Calculated properties

r²SCAN predicts that an atomically thin sheet of MoNbS₃Se (Pm, #6) (4L) (remark: doubtful) has a work function φ of 6.01 eV.

OFR2 gives MoRu₂Si (P4/mmm, #123) a density of states N(E) averaged over approximately EF ± 0.2 eV of 0.578 states/eV per atom and a Fermi-surface average of vF of 5.276 10⁵ m/s.

PBEsol predicts that a (1 1 0)-oriented surface of CaNaP (F-43m, #216) (9.5 Å thick) has a surface energy per unit area of 0.63 J m-2.

SevenNet-0 (machine-learned potential) gives Cs₂F₄O₂Os (C2/m, #12) a volume of 19.9 Å³ per atom.

r²SCAN predicts that a neutral Al vacancy in Hf2Ti2Al3 (Cmmm) (28-atom cell, from the pure elements) has an energy of formation of 2.88 eV.

AM05 predicts that a neutral Nb-on-Ta antisite (site 2 of 2) in C₅NbTa₂V₂ (R3m, #160) (relative to the pure elements, supercell of 40 atoms) (remark: doubtful: it includes the strain energy of another functional's geometry) has an energy of formation of 0.24 eV.

HISS gives a (1 0 0)-oriented surface of InO₈V₂Y (I-4m2, #119) (7.0 Å thick) a CBM depth below vacuum of 4.06 eV.

r²SCAN gives Ca incorporated on the Y sublattice in Ag₂Si₂Y (I4/mmm, #139) (1 in every 5 substituted) an a of 4.147 Å, a cell parameter along the c axis of 10.76 Å, an avg. dopant–NN distance (16 neighbors) of 3.277 Å and a volume change per atom of 0.656 %.

PBEsol gives a (0 1 0)-oriented surface of SnTa₅ (Cmmm, #65) (13.7 Å thick) a surface energy per unit area of 3.18 J m-2.

r²SCAN gives a (11-20)-oriented surface of Al₃InN₂P₂ (P3m1, #156) (3.5 Å thick) an ionisation energy of 5.79 eV.

HSE06 gives Zr incorporated on the Y sublattice (site 1 of 2) in N₇Sc₄Y₃ (R-3m, #166) (1 in every 9 substituted) a calculated width of the largest electronic gap close to EF of 0.814 eV and a calculated energy of the lowest unoccupied state relative to the highest occupied state of 0.000 eV.

HSE06 predicts that Nb3W2Mo (P4mm) has a calculated bandgap of 0.00 eV.